Within DFT (r2SCAN), an O atom (bonded to 1 Ga and 2 Zn; to 1 Ga and 3 Zn without the defect; 2.46 Å from the defect) at an O vacancy (charge 0; the missing O was bonded to 1 In and 2 Ga; nearest metals Ga at 1.7 Å, In at 2.0 Å, Ga at 2.1 Å, Ga at 3.0 Å and Zn at 3.3 Å) in amorphous InGaZnO4 (cooled at 270 K/ps) (remark: such values missed their lab check; a learned potential made the glass; the sign means little, as η is near 1) is found to have a quadrupole coupling C_Q of ¹⁷O of 4.10 MHz and a field-gradient asymmetry η of 0.91.